Formula; Space group; Case; Theory; Remark; Result
Ti3Cu4; I4/mmm; cadmium at the titanium position (10-fold site), site fraction 1/15; WC; doubtful: it includes the strain energy of another functional's geometry; substitution energy 0.68 eV
La3P2S; P-3m1; -; DFT (PBEsol); -; B0 82 GPa
Cd3Zn3Se5Te; Cm; neutral selenium monovacancy (site 5 of 5), 36-atom supercell; r2SCAN meta-GGA; -; "average outward movement of the atoms coordinating the defect site -0.363 angstrom; maximum host-atom displacement 0.669 angstrom"
LaZnSi; P-6m2; Li substituting for Zn, 1 in 8; OFR2; doubtful: it includes the strain energy of another functional's geometry; substitution energy 0.68 eV
NbS; P3m1; cerium at the niobium position, site fraction 1/18; DFT (PBEsol); -; substitution energy -0.18 eV
Sr2RuH6; Fm-3m; -; HSE06 hybrid DFT; -; "vL (polycrystal) 4.803 km s⁻¹; vt (polycrystal) 2.851 km s⁻¹; θD from the mean sound velocity 409.4 K"
SrMgPdAg; R3m; platinum at the palladium position, site fraction 1/8; HSE06 hybrid DFT; -; density of states within about 0.4 eV of the Fermi energy 0.330 states/eV per atom
ordered IrRhZnAl0.25In0.75; P-43m; -; DFT (PBEsol); -; B0 208 GPa
MnFe4Al3; P4/mmm; (110) surface, 6.0 Å thick film; DFT (PBEsol); -; workfunction 4.84 eV
Zn2SnSe2S2; P2; -; HSEsol; doubtful: it includes the strain energy of another functional's geometry; E_mix (ref. Zn2SnSe4 and Zn2SnS4, both P-42m) 5.503 meV atom⁻¹
ZrPt2Se4Te2; P3m1; -; rev-vdW-DF2; -; density of states within about 0.4 eV of the Fermi energy 0.280 states/eV per atom
SrMg2CrN4; Pmn21; -; MS-PBEl; doubtful; average electron effective mass 2.46 m₀
TiCu6GeSe8; I-4m2; neutral Cu-on-Se antisite (next to 3 Cu and 1 Ge), 32-atom cell, from the pure elements; DFT-LDA; doubtful: it includes the strain energy of another functional's geometry; defect formation energy 2.47 eV
Na2Li2RuO4; C2/m; platinum at the lithium position, site fraction 1/6; HSE06 hybrid DFT; not the ground state; "calculated energy separation between the highest filled and lowest empty states 0.922 eV; net spin magnetisation per cell 7 Bohr magnetons; highest spin magnetic moment among all atomic sites 1.594 Bohr magnetons"
In4NP2As; Cm; (010) surface, 10.1 Å film; SG4; -; IP 4.90 eV
K2Cu3Ge5O14; P-1; neutral O vacancy (site 6 of 7), 48-atom cell; HSE06 hybrid DFT; -; "calculated width of the largest electronic gap close to EF 2.465 eV; calculated energy separation between the highest filled and lowest empty states 2.465 eV; net spin magnetisation per cell 6 Bohr magnetons; highest spin magnetic moment among all atomic sites 0.760 Bohr magnetons"